Simulation summary

When N4Sc3Ta (201) (Cmmm) is calculated with DFT-r2SCAN, the surface energy γ is 1.5 J/m2.
When cobalt difluoride (100) (P42/mnm) is calculated with DFT-r2SCAN, the surface energy γ is 0.8 J/m2.